First-principles data

We ran Tersoff (force field) on ordered Ge0.375Si0.625 (space group Pmm2) and found that its lowest zone-centre optic mode frequency (negative when imaginary) is 118.5 cm^-1.